Computed values

| Formula | Symmetry | Case | Method | Result |
|---|---|---|---|---|
| LiSi3As3 | Cmc21 | - | HSE06 | calculated lowest direct bandgap 1.37 eV |
| PdS2 (palladium disulfide) | C2/c | temperature: 600, carriers: electrons, doping: 19 | strained cells' stresses (r2SCAN+rVV10) | longitudinal modulus used as AMSET input 120 GPa |